tetragonal Cs2SrPbBi2 (P-4m2); DFT-r2SCAN; density ρ 5.667 g cm⁻³; mean nearest-neighbor separation 3.578 Å; length of lattice vector a 5.629 Å; c-axis length 9.050 Å; mean Pb-site bond distance (CN = 4) 3.343 Å